First-principles data

With r2SCAN, we obtain for calcium chloride (CaCl2) (space group #166) an electron band mass of 0.89 m_e.

With PET-MAD-S 1.6 (machine-learned potential), we obtain for SiGe (space group R3m) (+2.4% biaxial strain in the (0001) plane, other dimensions held) an E_strain of 14.24 meV per atom and an average in-plane stress (tensile positive) of 4.216 GPa.

With PBE, we obtain for an isolated sheet of InSbSeTe2 (+0.5% in-plane biaxial strain) (remark: doubtful) a conduction band minimum below the vacuum level of 4.81 eV.

Calculations on AgNiPCl (space group #160) (at the lattice parameters of AgNiPBr) with WC (remark: doubtful: the average over energy may be far from the value at the Fermi level itself, and can even change the other way) yield a mean density of states in a window of roughly ±0.2 eV centred on EF of 0.635 states/eV per atom.

With r2SCAN, we obtain for Si3C2Ge (space group P3m1) a V/N of 13.1 Å^3/atom.

Calculations on CsKHCl (space group #99) with PBEsol (remark: without LO-TO splitting) yield an ω_max(Γ) of 535 cm⁻¹.

With PBEsol, we obtain for Al2Ga2PSb3 (space group Amm2) (at 1 GPa) a calculated energy gap of 0.19 eV.

With PBEsol, we obtain for InGa3As4 (space group Amm2) (+4.5% biaxial strain in the (001) plane) a V/N of 25.1 Å^3/atom.

Calculations on Sr2RuTaO6 (space group #123) with PBEsol yield a volumetric mass density of 7.305 g/cm3, an avg. NN distance rNN of 2.113 Å, a cell parameter a of 3.986 Å, a cell length c of 7.916 Å and a Ta-site bond length averaged over the 6 nearest neighbours of 1.978 Å.

Calculations on TlO4Cl (space group #216) (ε_biax = +2.25% in the (110) plane, all other strains zero) with SevenNet-l3i5 (machine-learned potential) yield an E_strain of 1.757 meV per atom and an average in-plane stress (tensile positive) of 0.587 GPa.

With HSE06@PBE, we obtain for Na2TaNbO6 (space group #148) (ε_[0001] = -1%, uniaxial) a calculated minimum vertical band gap of 4.127 eV.

Calculations on GeWS2Te2 (space group #156) with rev-vdW-DF2 yield a calculated energy gap of 0.00 eV.

With LDA, we obtain for AlGaB2As4 (space group #111) a formation energy from the elements of -0.02 eV/atom.

With PBE, we obtain for GeTeO4 (space group #65) a volumetric mass density of 5.962 g/cm3, an avg. NN distance rNN of 1.983 Å, a cell parameter a of 6.817 Å, a unit-cell edge length b of 6.883 Å, a cell length c of 3.137 Å and a Ge-site bond length averaged over the 6 nearest neighbours of 1.965 Å.

Calculations on TaNbP2 (space group Pmm2) (-2% biaxial strain in the (001) plane) with PBEsol (remark: doubtful) yield a mean density of states in a window of roughly ±0.2 eV centred on EF of 0.114 states/eV per atom.

Calculations on Sc5AlIn2N8 (space group #3) with mBJ yield a calculated minimum vertical band gap of 2.311 eV.

With WC, we obtain for BaSrRu2O6 (space group #123) (ε_biax = -1.5% in the (001) plane) (remark: doubtful) a degree of spin polarisation around EF of 5.82 % and a max. atomic spin moment ms of 1.159 μ_B.

With PBEsol, we obtain for Sn5Si3 (space group #215) (at the lattice parameters of Sn5Ge3) an avg. NN distance rNN of 2.679 Å and a Si-site bond length averaged over the 4 nearest neighbours of 2.662 Å.

Calculations on zirconium titanate (ZrTiO4) (space group #115) with PET-MAD-S 1.6 (machine-learned potential) yield a V/N of 10.6 Å^3/atom.

With GFN1-xTB (tight binding), we obtain for Sn3Ge4Si3 (space group #8) (ε_biax = +3% in the (11-20) plane) an E_strain of 15.59 meV per atom and an average in-plane stress (tensile positive) of 3.109 GPa.

With EAM (force field), we obtain for Ag4CuAl5 (space group #187) (remark: doubtful: it relaxed to a cell whose proportions differ from the given one's by over 8%) a V/N of 16.3 Å^3/atom.

With PBEsol, we obtain for β-tin (space group #141) (external pressure of 2 GPa) a bulk resistivity × MFP, basal plane of 7.676 10⁻¹⁶ Ω m² and a ρ0λ along c of 8.934 10⁻¹⁶ Ω m².

Calculations on an isolated sheet of tin selenide (SnSe) (+2.25% in-plane biaxial strain) with PBE yield an ionisation energy of 4.63 eV.

Calculations on Cs2CuMn3F12 (space group #166) with PBE+U yield a cell parameter a of 7.646 Å and a cell length c of 17.94 Å.